DFT (r2SCAN) run on Ca2AlTaO6 (P21/c) finished: average second-order on-site IFC of Ca atoms = 122 N/m, average second-order on-site IFC of Al atoms = 286 N/m, average second-order on-site IFC of Ta atoms = 560 N/m, average second-order on-site IFC of O atoms = 226 N/m
r2SCAN+rVV10 run on Ag₂GaInTe₄ (I4̄2m, tetragonal), at T = 300 K finished: median MFP of heat-carrying phonons = 19 nm, median group velocity of heat-carrying phonons = 1.4 km/s, median τ_ph (heat carriers) = 15 ps
DFT (r2SCAN) run on GeKNO (Pca2₁, orthorhombic) finished: mean polar LO phonon energy = 53 meV
DFT (r2SCAN) run on KO₁₂P₃Sn₄ (R3c, rhombohedral) finished: frequency of the highest phonon mode = 1115 cm-1, maximum ω_LO(Γ) = 1115 cm-1, mean phonon frequency = 421 cm-1, Debye temperature Θ_D based on the mean phonon frequency ⟨ω⟩ = 808 K, widest gap in the phonon density of states = 349 cm-1, zero-point energy correction = 78.3 meV atom⁻¹
DFT (r2SCAN) run on CoCr₄NiS₈ (F4̄3m, cubic) finished: phonon free energy at 50 K = 46 meV atom⁻¹, phonon free energy at 100 K = 45 meV atom⁻¹, phonon free energy at 200 K = 33 meV atom⁻¹, phonon free energy at 298 K = 13 meV atom⁻¹, phonon free energy at 600 K = -90 meV atom⁻¹, phonon free energy at 1000 K = -285 meV atom⁻¹
hybrid DFT (HSE06) run on orthorhombic barium metaniobate (C222₁, orthorhombic), Nb 3d5/2 core-level photoemission finished: core-electron binding energy (CEBE) measured from the VB top = 202.85 eV
r2SCAN+rVV10 run on Mg₃Se₄Zn (P4̄3m, cubic) finished: phonon free energy at 50 K = 33 meV atom⁻¹, phonon free energy at 100 K = 29 meV atom⁻¹, phonon free energy at 200 K = 10 meV atom⁻¹, phonon free energy at 298 K = -19 meV atom⁻¹, phonon free energy at 600 K = -152 meV atom⁻¹, phonon free energy at 1000 K = -387 meV atom⁻¹
DFT (r2SCAN) run on ditantalum pentoxide (Cm, monoclinic), at T = 300 K finished: κ_L = 2.4 W/(m·K), isotope-pure lattice thermal conductivity (LTC) = 2.4 W/(m·K), lattice contribution to the thermal conductivity with 100 nm grains = 2.0 W/(m·K), thermal diffusivity α (lattice only) = 1.0 mm²/s, constant-volume volumetric heat capacity ρc_v = 2.38 MJ/(m³ K), C_v-weighted anharmonic phonon linewidth as % of frequency = 3.2; vs expt.: Ta2O5 (phase not stated): thermal conductivity = 0.2 W/(m K) (thin film coating, photothermal displacement)